Q: What does r²SCAN+rVV10 give for orthorhombic YSc2Rh3Ni3In3 in No. 44 (remark: doubtful: it includes the strain energy of another functional's geometry)?
A: The E_mix (ref. ScRhNiIn and YRhNiIn, both F-43m) is 4.448 meV/atom.